First-principles data

- Ba2Ag5Ga3 [P-4m2, no. 115]: r²SCAN real part of the dielectric function at 633 nm -14, imaginary relative permittivity (2nk) at 633 nm 17
- Mg2PdAl3 [R-3m, no. 166]: r²SCAN real part of the dielectric function at 633 nm -13, imaginary relative permittivity (2nk) at 633 nm 24
- Sc6InGa [P4/mmm]: r²SCAN real part of the dielectric function at 633 nm -6.7, imaginary relative permittivity (2nk) at 633 nm 17
- Pd4AgSe [P2_1/m, no. 11]: r²SCAN real part of the dielectric function at 633 nm -5.9, imaginary relative permittivity (2nk) at 633 nm 21
- LaAg6Ga2 [P4/mmm, no. 123]: r²SCAN real part of the dielectric function at 633 nm -12, imaginary relative permittivity (2nk) at 633 nm 14
- TiNbPd2 [P4/mmm, no. 123]: r²SCAN real part of the dielectric function at 633 nm -11, imaginary relative permittivity (2nk) at 633 nm 17
- Hf2Rh2Al [Immm]: r²SCAN real part of the dielectric function at 633 nm -2.8, imaginary relative permittivity (2nk) at 633 nm 17
- Sr2PtZn [P2_1/m, no. 11]: r²SCAN real part of the dielectric function at 633 nm -2.2, imaginary relative permittivity (2nk) at 633 nm 12